Calculated properties

- cubic gallium arsenide (F-43m, cubic), fully relaxed (001)[110] shear deformation: r2SCAN meta-GGA relative volume change at 21% shear strain 1.0 %, relative volume change at 24.5% shear strain 1.3 %, relative volume change at 28% shear strain 1.8 %, relative volume change at 31.5% shear strain 2.6 %, relative volume change at 35% shear strain 7.6 %
- bixbyite In2O3 (Ia-3), P on O's site, charge +1, P relaxed off the site, no free-carrier scattering, 1e20 defects/cm³: HSE06 (partly with r²SCAN force constants) + T-matrix and Boltzmann transport (remark: the same calculation in r2SCAN missed its lab check on dopants that give free carriers; the defect's scattering is probably a little low) average inverse phonon lifetime due to defects at 0.5 THz 0.098 ns⁻¹, average inverse phonon lifetime due to defects at 1 THz 1.7 ns⁻¹, average inverse phonon lifetime due to defects at 1.5 THz 11 ns⁻¹, average inverse phonon lifetime due to defects at 2 THz 48 ns⁻¹, average inverse phonon lifetime due to defects at 3 THz 100 ns⁻¹, average inverse phonon lifetime due to defects at 4 THz 95 ns⁻¹
- vacant O site at the 180° domain wall lying in the (010) plane of the polar o-phase (Pca2₁) of HfO2, locally Pbca wall with tetragonal-mode reversal but no polar-layer shift, moving with O going through the metal plane, one q = +2 defect per 53 Å² of wall, located at (0.25, 0.25, 0.25) in the non-polar parent cell, 4-fold O site: r²SCAN on r²SCAN+rVV10 geometries (remark: not checked against measurements; uncorrected for its images' field, which can attract the wall) energy barrier for the DW to step through the point defect, easy direction of motion 1.347 eV, barrier to the wall stepping through the defect in the less favorable direction 1.376 eV, ΔE_barrier for the DW to pass the defect, overall, easier direction 1.440 eV, overall activation energy for the domain wall to cross the defect, harder direction 1.441 eV
- beta-Ga2O3 (C2/m), Co on Ga's site, octahedral Ga site, neutral, averaged over directions: r²SCAN + T-matrix and Boltzmann transport (remark: this method missed its lab check) κ_lat(300 K) at a defect concentration of 1×10¹⁷ cm⁻³ 18.7 W/m·K, κ_lat(300 K) at a defect concentration of 1×10¹⁸ cm⁻³ 18.7 W/m·K, phonon thermal conductivity at room temperature and a defect density of 1 × 10¹⁹ cm⁻³ 18.7 W/m·K, lattice thermal conductivity κL (300 K, 1e20 defects/cm³) 18.0 W/m·K, lattice thermal conductivity (LTC) with 1 × 10^21 defects/cm^3 at room temperature 14.5 W/m·K
- gas-phase negative-ion formation process SnCl + e⁻ → Cl⁻ + Sn: B2GP-PLYP-D3(BJ)//ωB97X-D3(BJ) (remark: not checked against measurements; an atom's spin-orbit lowering may be too small) reaction threshold energy from thermochemistry at 0 K 0.35 eV
- cubic germanium (Fd-3m, cubic), Bi on Ge's site at the coherent twin boundary on (111), charge state +1: r²SCAN (VASP) bismuth Bader net charge at the nearest site to the fault plane 0.0 e, minimum Bi–Ge separation for the site nearest the fault plane 2.699 Å, off-center displacement of Bi at the site closest to the fault plane 0.01 Å, net atomic charge of Bi from Bader analysis, far from the fault 0.0 e, d_min(Bi–Ge) far from the fault 2.696 Å, distance of the Bi atom from its ideal site in the bulk-like region far from the fault 0.00 Å
- amorphous In-Zn oxide (In:Zn = 1:2), 13 O atoms (those within 4 Å of the defect) at an O vacancy holding one H (charge -1; as H on metal; the missing O was bonded to 1 In and 3 Zn; nearest metals In at 1.9 Å, Zn at 1.9 Å, Zn at 2.3 Å, Zn at 2.4 Å and Zn at 3.6 Å): r2SCAN meta-GGA (remark: not checked against measurements; a learned potential made the glass; it may ionize in a larger cell; metals trap two of the electrons, and in HSE06 such forms are almost never as stable as charge +1; without the cell's charged background, about 0.2 eV higher per unit of positive charge) mean O 1s ΔBE (initial state, same atoms, defective minus defect-free) -0.02 eV
- gaseous LuCl2⁺, singlet, cation of: lutetium dichloride: ωB97X-D3(BJ) harmonic wavenumber of normal mode 1 of 3 in order of increasing frequency 83 1/cm, harmonic wavenumber of normal mode 2 of 3 in order of increasing frequency 414 1/cm, harmonic wavenumber of normal mode 3 of 3 in order of increasing frequency 418 1/cm
- bare Cu(111), reaction HfCp(NMe2)3 → C11H22HfN3* + H* (by C-H scission; HfCp(NMe2)3 = (cyclopentadienyl)tris(dimethylamido)hafnium) at a full inhibitor layer of 2,2,6,6-tetramethyl-3,5-heptanedione (enol) (bound by Hthd → C11H19O2* + ½ H2; 1.3 per nm²), 1.48 nm² cell: r²SCAN+rVV10 (remark: not checked against measurements; the inhibitors move aside, over an unknown barrier) transition-state energy relative to the separated reactants 0.15 eV, ETS − EIS, with the adsorbed state as initial state (IS) 1.12 eV, TS energy on the inhibited surface relative to that on the uninhibited surface, each at its best site 0.80 eV
- α-cristobalite SiO2(101) surface with 4.9 single silanol groups per nm², Cl atom (in AlCl3; bonded to Al; one of 6 alike) of reacted Al2Cl6 (split into 2 × AlCl3 (on O)), θ = 0.61 nm⁻²: r²SCAN+rVV10 (remark: other products may be lower) d(Cl–Al) 2.11 Å, z − z(top heavy atom of the adsorbate-free surface) 2.5 Å
- In-Zn-O in the amorphous phase (In:Zn at. ratio 1:3), O atom (bonded to 1 In and 3 Zn; 2.60 Å from the defect) at an O vacancy holding one H (charge +1; as H on metal; the missing O was bonded to 1 In and 3 Zn; nearest metals Zn at 1.9 Å, In at 2.1 Å, Zn at 2.3 Å, Zn at 2.8 Å and Zn at 3.2 Å): r2SCAN meta-GGA (remark: such values missed their lab check; a learned potential made the glass; the sign means little, as η is near 1) C_Q (e²qQ/h) of ¹⁷O -1.85 MHz, η (EFG) 0.90
- monoclinic IGZO (P2/m, monoclinic), tungsten substituting for gallium, cation-ordered phase, lowest-total-energy configuration at each defect charge: HSE06 hybrid DFT (remark: not checked against measurements) relaxation volume for q = +1, EF at the VBM 8.7 Å3, relaxation volume ΔV_rel of the +1 charge state, Fermi energy at the conduction band edge 12.4 Å3
- gaseous Si(NMe2)(OMe)3: PBE0-D3(BJ) permanent dipole moment 0.84 D, ε_HOMO -6.38 eV, calculated HOMO-LUMO separation 6.19 eV, zero-point vibrational energy 556.5 kJ/mol, standard molar entropy S°_m(298 K) 512 J/(mol K), strongest infrared absorption peak, harmonic wavenumber 1217 1/cm
- F-terminated bixbyite Y2O3(111) (9.3 F nm⁻²), etch step *YF3 + HCl(g) → *YF3-Cl + H (on 1 O) (HCl splitting its H-Cl bond), 1.94 nm² surface cell: rev-vdW-DF2//r²SCAN+rVV10 (remark: not checked against measurements; the surface has many forms, and lower ones may exist) energy of the product relative to the separated reactants -1.31 eV
- beta-Si3N4 (P63/m), P on Si's site next to interstitial H, charge +1, spin 1/2, about C1 symmetry, nucleus: N with 3 Si at 1.73 to 1.74 Å, 2.41 Å from the atom with the most spin: r²SCAN on HSE06 geometries (remark: this charge is never the stable one) ¹⁴N NQCC -2.21 MHz, local spin population from Voronoi analysis 0.050 electrons
- In-Zn-O in the amorphous phase (In:Zn at. ratio 2:1), O atom (of those within 4 Å) whose 1s level changes most at an O vacancy holding one H (charge -1; with two electrons trapped on metals): r2SCAN meta-GGA (remark: such values missed their lab check; a learned potential made the glass; most sites may ionize in a larger cell; some sites aren't minima in HSE06; most sites include a lasting rearrangement of the glass; most sites are probably less stable than at charge +1) mean absolute nuclear quadrupole coupling constant C_Q of oxygen-17 across 4 sites 3.73 MHz, minimum absolute nuclear quadrupole coupling constant C_Q of oxygen-17 among 4 sites 2.78 MHz, largest absolute ¹⁷O quadrupole coupling constant C_Q among 4 sites 5.22 MHz, standard deviation (1σ) of the magnitude of the ¹⁷O quadrupolar coupling constant C_Q over 4 sites 1.08 MHz
- tetragonal P42/nmc HfO2 with Al substituting 6.25% of the cation sites and charge-compensating vacancies on 1.56% of the O sites, 0% biaxial strain relative to the polar phase's (001) plane, lowest-energy orientation for this phase, one Hf30Al2O63 SQS cell: r2SCAN meta-GGA (remark: not checked against measurements; the tetragonal cell is distorted, and is tetragonal only on average) mean high-frequency relative permittivity 4.59
- antipolar Pbca-ZrO2 with 6.25% of the host cations replaced by silicon, zero external stress, random alloy modelled by one Zr30Si2O64 SQS: DFT (PBEsol) (remark: not checked against measurements) shortest axis of the pseudocubic unit cell 5.006 Å, intermediate pseudocubic lattice parameter 5.067 Å, max(apc, bpc, cpc) 5.207 Å
- 3C-silicon carbide (F-43m, cubic), selenium substituting for carbon, best-case growth conditions for incorporation, μ_Se = -0.77 eV and μ_C = -0.59 eV with the elemental standard states as zero: r²SCAN with HSE06 band edges (remark: not converged with the cell's size; not checked against measurements) E_form at the VBM (q = +2) 0.39 eV, E_form at the VBM (q = +1) 2.37 eV, formation energy with the Fermi level at midgap 2.61 eV
- gas-phase dissociative ionization e⁻ + TiCl2(NEtMe) → TiCl2 + NEtMe⁺ (rearranged) + 2 e⁻: B2GP-PLYP-D3(BJ)//ωB97X-D3(BJ) (remark: not checked against measurements) reaction threshold energy from thermochemistry at 0 K 8.68 eV
- Te⁻ + Br channel of DEA to gaseous TeBr: ωB97M-V//ωB97X-D3(BJ) (remark: not checked against measurements) reaction threshold energy from thermochemistry at 0 K 0.24 eV
- SiHCl2 on the CH2CHCH2-modified CoSi2(111) slab (silicon termination, initial CH2CHCH2 surface density 6.3 per nm²), surface cell area 1.12 nm²: r²SCAN+rVV10//rev-vdW-DF2 (remark: the same calculation in rev-vdW-DF2 missed its lab check on clean surfaces; the surface itself rearranges; an adsorbed state may be short-lived; the search may have missed a lower arrangement of the layer) formation energy (gas-phase references: HCl, SiH4, H2) -0.47 eV
- Sn at the coincidence interface of Cu(111) with two sheets of graphene, one solute atom per 0.66 nm², matched at 12:13 surface cells, rotated by 16.1°, graphene strained by -1.5% and -1.5%: RPBE+D4 (remark: the same calculation in r2SCAN missed its lab check; an idealized interface, with no sites tried inside the graphene) Rice-Wang strengthening energy per solute atom (negative if embrittling) with the solute on the graphene fracture surface 3.41 eV
- InSe (monolayer, freestanding) with an in-plane pair of adjacent V_Se defects: HSE06 hybrid DFT (remark: such sites, shapes and spins missed their lab check) net spin magnetic moment (q = +2) 0.0 μ_B, net spin magnetic moment (q = +1) 1 μ_B, net spin magnetic moment (q = 0) 0.0 μ_B, net spin magnetic moment (q = -1) 1 μ_B, net spin magnetic moment (q = -2) 0.0 μ_B